First-principles data

Calculations on a (0001) slab of quartz-type GeO₂ (t_film = 7.6 Å) with WC yield an ionization potential of 8.2 eV.
Calculations on the (110) surface of LaTaN2O (space group Fmmm) (11.2 Å film) with WC yield an ionization potential of 4.6 eV.
With r2SCAN meta-GGA, we obtain for a (001) slab of ordered Sn₀.₅Ge₀.₅ (space group Pmma) (12.5 Å film with H-terminated surfaces) an ionization potential of 4.7 eV.
Calculations on the (010) surface of Mg2ZnSi3N6 (space group Cm) (13.8 Å film) with HSE06@PBE yield an ionization potential of 5.5 eV.
With DFT-LDA, we obtain for a (010) slab of Bi1 S1 Sb1 Te2 (space group Pm) (t_film = 14.7 Å) an ionization potential of 5.0 eV.
With DFT (PBE), we obtain for the (010) surface of TiO2 (space group Pnma) (3.7 Å film) an ionization potential of 7.9 eV. Experimentally, TiO2 (anatase, I41/amd) has an ionisation energy of 7.3 eV (valence band maximum relative to vacuum).
Calculations on a two-dimensional crystal of tetragonal CuI (5L) with PBE+D3(BJ) yield an ionization potential of 4.6 eV. In the lab, CuI (F-43m) shows an ionisation energy of 6 eV (photoemission threshold).
With PBE+D3(BJ), we obtain for a two-dimensional crystal of In2 Te5 (space group Cmc2₁) (thickness 1 layer) an ionization potential of 5.0 eV.
Calculations on a two-dimensional crystal of ordered InSe₀.₅S₀.₅ (space group R3m) (thickness 1 layer) with r2SCAN+D3(BJ) (remark: doubtful) yield an ionization potential of 6.4 eV.
With r2SCAN+rVV10, we obtain for a two-dimensional crystal of B1 N1 (space group Fmm2) (thickness 1 layer) an ionization potential of 6.1 eV.
With DFT (PBE), we obtain for the (110) surface of SiO2 (space group I-4) (12.3 Å film) an ionization potential of 7.8 eV. As measured, SiO2 (amorphous) has an ionisation energy of 9.4 eV.
Calculations on a two-dimensional crystal of Pt1 S4 Sn1 (space group P2/m) (2L) with PW91 yield an ionization potential of 6.1 eV.